DFT results

hydroxylated (101) face of α-cristobalite SiO2 with 4.9 OH nm⁻² present as single silanols, band of the antisymmetric Hf-Cl stretch of Cl bonded to Hf (the lower in wavenumber of 2 such; one mode per cell) at the reacting site after the step Hf-O-H* + HfCl4 → Hf-O-HfCl3* + HCl (earlier: HfCl4 binds at O-H and loses Cl as HCl, then H2O replaces the grafted group's Cl with OH, releasing HCl (three times)), cell area 1.6 nm²
functional: PBEsol
remark: the product may have lower forms
mean internuclear distance r of the bonds taking part in the stretch: 2.402 angstrom

amorphous In-Ga-Zn oxide (In:Ga:Zn = 5:1:6), O atom (bonded to 1 In and 3 Zn; to 4 Zn without the defect; 2.62 Å from the defect) at interstitial H (charge -1; as H on metal; nearest metals Zn at 1.7 Å, Zn at 1.7 Å, Zn at 1.8 Å, In at 2.9 Å and Zn at 3.3 Å)
functional: LAK on r2SCAN geometries
remark: such values missed their lab check; a learned potential made the glass; usually not the lowest form at this charge; includes a lasting rearrangement of the glass
¹⁷O quadrupole coupling constant (C_Q): 3.23 MHz

3R-MoS2 (R3m), In substitutional on Mo
functional: DD-RSH-CAM
remark: this method missed its lab check
q_max (stable charge states): 0.00 e

gas-phase reaction between WF6 and CH3 yielding WF5 and CH3F by abstraction
functional: r2SCAN-D4//ωB97X-D3(BJ)
remark: the same calculation in ωB97M-V missed its lab check on transition metals' reaction enthalpies; strong spin-orbit coupling is left out
enthalpy of reaction at 298 K: 90.6 kJ mol⁻¹

Cl–Pb pair (neutral atoms, isolated), lowest-energy electronic state found
functional: scalar-relativistic r2SCAN
HOMO energy at 2.2 Å: -3.84 eV

H loss from CH3C(CH2)N* to give CH3C(CH)N* and H* on the Si-terminated (10-11) facet of hexagonal-phase MoSi2
functional: harmonic transition-state theory on optB88-vdW//rev-vdW-DF2
remark: the same calculation in rev-vdW-DF2 missed its lab check on barriers
decadic logarithm of the forward rate coefficient in s⁻¹ at 200 °C: 3.6
decadic logarithm of the forward rate coefficient in s⁻¹ at 300 °C: 5.2
decadic logarithm of the forward rate coefficient in s⁻¹ at 400 °C: 6.3
lg(k_rev/s⁻¹) at 300 °C, site-normalised, unit coverages: 2.6

Ru(cyclo-CCHCHCHCH)* → Ru* + cyclo-CCHCHCHCH* on Ru(10-15)
functional: rev-vdW-DF2
remark: this method puts whole depositions too far uphill
ΔE_rxn (species adsorbed separately): -0.08 eV

InGaZnO4 (P2/m), Ga self-interstitial, Ga and Zn ordered in rows, charge +2, spin 1/2, about Cs symmetry, nucleus: O with 1 Zn at 2.04 Å and 3 In at 2.10 to 2.16 Å, 2.1 Å from the atom with the most spin, mean of 2 alike
functional: r2SCAN on HSE06 geometries
remark: this charge is never the stable one; in a test radical the isotropic part was over 25% off the all-electron value
isotropic part of the ¹⁷O hyperfine tensor: -70.1 MHz
¹⁷O anisotropic hfi parameter (A∥ − a)/2: -11.5 MHz

wurtzite Al0.83Sc0.17N alloyed with La at 12.5% of the cation sites, zero stress, one Al34Sc8La6N48 special quasirandom structure (SQS)
functional: r2SCAN+rVV10
open-circuit longitudinal sound velocity along the c axis: 8.22 km/s

SiCl4 adsorbed on bare In0.5Ga0.5As(110), coverage 0.69 per nm², reacted: split into SiCl3 (on As) and Cl (on Ga), 1 Si-Cl bond opened
functional: r2SCAN+rVV10
remark: this method missed its lab check; the alloy is an ordered stand-in; other products may be lower
ΔE_ads, reactive, from the gas phase (exothermic < 0): -1.35 eV

the reaction PO* → O* + P* on Al/Sc-terminated Al3Sc(111)
functional: harmonic transition-state theory on rev-vdW-DF2
remark: this method missed its lab check on barriers; the saddle has no imaginary mode on a rigid slab
decadic logarithm of the forward rate coefficient in s⁻¹ at 200 °C: 10.4
decadic logarithm of the forward rate coefficient in s⁻¹ at 300 °C: 10.9
decadic logarithm of the forward rate coefficient in s⁻¹ at 400 °C: 11.3
lg(k_rev/s⁻¹) at 300 °C, site-normalised, unit coverages: -6.6

amorphous In-Ga-Zn-O (In:Ga:Zn = 3:1:1), O atom (neighbours Zn at 1.93 Å (which has 4 O), Zn at 1.94 Å (4 O), Zn at 1.96 Å (4 O), In at 2.09 Å (5 O); 2.98 Å from the defect) at an O vacancy (charge +2; the missing O was bonded to 2 In and 2 Zn; nearest metals Zn at 2.2 Å, Zn at 2.7 Å, In at 2.9 Å, Ga at 3.1 Å and Ga at 3.1 Å)
functional: HSE06 on r2SCAN geometries
remark: such values missed their lab check; a learned potential made the glass
¹⁷O quadrupole coupling constant (C_Q): 2.64 MHz
quadrupolar asymmetry: 0.41

free-standing Hf0.5Zr0.5O2 slab (parent phase: monoclinic P21/c, orientation: (110), cation layers: 5), alternating Hf and Zr planes, bare surfaces
functional: r2SCAN+rVV10
remark: not checked against measurements
E_surf (mean of both faces): 2.00 J m-2
energy measured from that of the bulk P21/c monoclinic structure: 952.3 meV per cation
E_rel of the parent crystal (reference: bulk monoclinic P21/c): 0.4 meV per cation
absolute difference in E_vac between the top and bottom surfaces: 0.09 eV

gaseous GeI, name: iodogermylidyne radical
functional: binary-encounter-Bethe (BEB) theory on Hartree-Fock orbitals with an ωB97M-V threshold
remark: not checked against measurements
maximum total electron-impact ionization cross section: 9.80 Å²
electron energy E_max at peak ionization cross section: 49 eV

Rh (Fm-3m), free-standing 0.94 nm thick (110) film, 7 ML, T = 300 K, I ∥ [001]
functional: r2SCAN
remark: not checked against measurements; magnetic here, unlike the bulk, perhaps spuriously; functionals differ widely on its moments; another spin state competes
ballistic electrical conductance per unit transverse length: 18.5 G₀/nm
area-normalized ballistic conductance: 1.52 ×10¹⁵ S/m²
ballistic conductance per unit area relative to bulk: 0.639
(σ/τ)/(σ/τ)_bulk at equal constant τ: 0.446
ratio of majority-spin to total ballistic conductance: 58 %

gas-phase reaction Sc(NMe2)3 → ScH(NMe2)2 + MeN=CH2
functional: ωB97M-V//PBE0-D3(BJ)
remark: not checked against measurements; the saddle lies below the separated products
one-step activation enthalpy at 298 K: 110.6 kJ mol⁻¹
one-step activation free energy at 298 K and 1 bar: 108 kJ mol⁻¹
one-step activation free energy at 500 K and 1 bar: 107 kJ mol⁻¹
one-step activation free energy at 700 K and 1 bar: 106 kJ mol⁻¹

Ce-doped polar orthorhombic Hf0.5Zr0.5O2 (Pca2₁) with Ce on 6.25% of cation sites, (111) growth plane, 0% biaxial strain, disorder represented by a single quasi-random Hf15Zr15Ce2O64 supercell
functional: r2SCAN+rVV10
effective coordination number of O: 3.4
d_mean(O), bond length: 2.146 angstrom

wurtzite AlN with In on 33.3% of the cation sites, (0001) film at +2% biaxial strain, one quasi-random Al32In16N48 cell
functional: r2SCAN
remark: the same calculation in HSE06 missed its lab check
calculated band gap (counting any defect levels): 2.29 eV

HO2⁻-induced Mo–O scission in MoO2(OH)-OMoO2OH (a cluster mimicking MoO3) in aqueous medium via a pathway that preserves the reagent's O–O bond, with 3 extra explicit water molecules and 1 M etchant, route where the new group first attaches to the metal
functional: PBE0-D3(BJ)/SMD//B3LYP-D4
remark: this method missed its lab check; the change with temperature is unreliable; the vibrations don't confirm a saddle; the metal has fewer neighbors than in many solids, so may react far more easily than its film; the metal may hold too few waters; ωB97M-V's barriers on metals are below measured ones; forms with a further bridge, which can be much lower, were left out
lg(k/s⁻¹) per bond from Eyring theory at 80 °C and c(etchant) = 1 mol/L: 4.3

(In, Li) co-doped anatase TiO2 (2 In_Ti + 2 Li_i in 8 f.u.), most stable of the configurations tested, unstressed, P1 space group, axes in the ideal anatase setting with a ≤ b
functional: PBEsol
remark: the same calculation in PBEsol on the r2SCAN+rVV10 structure missed its lab check
high-frequency dielectric constant along a: 5.55
ε_∞ (E ∥ b): 5.39
ε_∞ along c: 5.29

H-covered Si(001)-2×1 with unrebonded SB steps, reaction SiH4(g) + H* → SiH3* + H2(g) (exchange with a surface group; the molecule's Si atom gives one of its own H atoms to the leaving group, and takes the surface's) at a surface Si atom at a step's edge, 4.73 nm² cell
functional: r2SCAN+rVV10
product-state bond length of the newly formed Si–Si bond: 2.35 angstrom
Si–H distance for the bond formed in the reaction, in the product: 1.48 angstrom

a-HfO2 with an OH site density of 6.7 sites/nm², reaction O-H* + butanal → O-(butanal·H)*, 1.19 nm² supercell
functional: r2SCAN+rVV10
remark: this method missed its lab check on barriers; one patch of a glass that a learned potential made; other bonds change too
transition-state energy relative to the adsorbed state: 0.64 eV
energy of the transition state with respect to the separated reactants: -0.58 eV

bare Co(0001), reaction MoO2Cl2 → MoO2Cl* + Cl* at a full inhibitor layer of aniline (bound by aniline → C6H6N* + ½ H2; 2.0 per nm²), 1.47 nm² cell
functional: optB88-vdW//r2SCAN+rVV10
remark: not checked against measurements; a higher saddle may lie on the way; from a constrained structure, not a true saddle; the inhibitors move aside, over an unknown barrier
energy of the transition state with respect to the separated reactants: -2.64 eV

Ar–Tl pair (neutral atoms, isolated), lowest potential curve found, separated-atom asymptote set to zero
functional: scalar-relativistic CCSD(T)
remark: not checked against measurements
interaction energy at a separation of 0.45 Å: 2819.4 eV
interaction energy at a separation of 0.5 Å: 2057.3 eV
interaction energy at a separation of 0.6 Å: 1173.7 eV
interaction energy at a separation of 0.7 Å: 697.3 eV
interaction energy at a separation of 0.8 Å: 422.9 eV
interaction energy at a separation of 0.9 Å: 265.8 eV

C (Fd-3m), substitutional Cu atom, charge -1, spin 1, about C2v symmetry, nucleus: C with 3 C at 1.50 Å and 1 Cu at 1.81 Å, 1.81 Å from the atom with the most spin, mean of 2 alike
functional: HSE06
¹³C hyperfine A-tensor eigenvalue closest to zero: 25.4 MHz
¹³C hyperfine principal value A_2 (intermediate in magnitude): 26.5 MHz
largest-magnitude principal component of the carbon-13 HFC tensor: 89.8 MHz
part of the ¹³C hyperfine constant a_iso due to core-electron spin polarization: -24.9 MHz

pristine Mo(110), reaction C4H10N* → C4H8 + NH2* at a full inhibitor layer of butylamine (bound by BuNH2 → C4H10N* + ½ H2; 5.9 per nm²), 1.54 nm² supercell
functional: transition-state theory on optB88-vdW//r2SCAN+rVV10
remark: r2SCAN+rVV10 missed its lab check on layers' densities and losses; a lower path may exist; the loss may only thin the layer; with estimated vibrations
log10 of the site-normalised net rate (s⁻¹) at 150 °C, parallel reactions not considered: -4.4
log10 of the site-normalised net rate (s⁻¹) at 250 °C, parallel reactions not considered: -0.6
log10 of the site-normalised net rate (s⁻¹) at 350 °C, parallel reactions not considered: 1.8
log10 of the site-normalised net rate (s⁻¹) at 450 °C, parallel reactions not considered: 3.5

Me-amd adsorbed on Al/Co-terminated CoAl(110), Me-amd: N,N'-dimethylacetamidinate
functional: rev-vdW-DF2
net adsorbate charge (Bader partitioning of the electron density): -0.48 e
ΔΦ_ads at an area of 0.91 nm² per adsorbate: -1.25 eV
highest adsorbate normal-mode frequency (harmonic approximation): 3067 cm⁻¹

diffusion of subsurface F toward the Al/Ir-terminated IrAl(110) surface, fluorine at 2.0 atoms per nm², moving from its lowest energy minimum at depths of 2.15 to 4.3 Å to its lowest at depths up to 2.15 Å
functional: r2SCAN+rVV10 + harmonic transition-state theory on rescaled rev-vdW-DF2 geometries and vibrations
remark: not checked against measurements; almost no barrier, so only a formal rate
log₁₀(k/s⁻¹) at 200 °C: 12.8
log₁₀(k/s⁻¹) at 300 °C: 12.8
log₁₀(k/s⁻¹) at 400 °C: 12.8

Sc3P2 (Pnma), r2SCAN-relaxed structure, b < a < c
functional: LAK + Boltzmann transport with a constant mean free path
remark: the same calculation in r2SCAN missed its lab check; the mean Hall coefficient's sign depends on the scattering that is assumed; so anisotropic that a polycrystal's value can lie far from the mean
ordinary Hall coefficient R_0 at 295 K in a weak field parallel to a (negative for electron-like carriers): -3.23 ×10⁻¹⁰ m³/C
weak-field ordinary Hall coefficient at 295 K with the magnetic field along the b axis: -3.31 ×10⁻¹⁰ m³/C
low-field ordinary Hall coefficient R_H at 295 K for B ∥ c: -3.49 ×10⁻¹⁰ m³/C
ordinary Hall effect (OHE) coefficient averaged over orientations at 295 K (weak field, negative for electrons): -3.35 ×10⁻¹⁰ m³/C

2H-MoS2 (P63/mmc) with 6.25% of the S atoms replaced by N (2.3×10²¹ cm⁻³), bulk layered structure, periodically repeated neutral impurities, r2SCAN+rVV10 lattice of the pure host, spin-orbit coupling not included
functional: HSE06 on r2SCAN+rVV10 geometries
remark: not checked against measurements; its carriers are neither clearly free nor bound
energy of the conduction valley at K relative to the band edge (undoped host): 0.003 eV
change on doping in the energy of the conduction valley at K relative to the band edge: -0.282 eV

gaseous CrO2I2, name: diiododioxochromium
functional: CCSD(T)//ωB97X-D3(BJ)
remark: not checked against measurements
vertical ionisation energy (VIE): 9.96 eV

Si-doped polar orthorhombic ZrO2 (Pca2₁) with Si on 3.12% of cation sites, fully relaxed (zero stress), one Zr31SiO64 SQS realization, single ferroelectric domain, Voigt axes 1 ∥ long lattice vector and 3 ∥ P counted from fluorite
functional: PBEsol
remark: not checked against measurements
piezoelectric strain coefficient d33: -2.6 pm/V
piezoelectric strain coefficient d31: -3.9 pm/V
piezoelectric strain coefficient d32: -3.2 pm/V
piezoelectric strain coefficient d15: -5.3 pm/V
piezoelectric strain coefficient d24: 18.4 pm/V
effective piezoelectric coefficient d33,f of a clamped film along c: -4.58 pm/V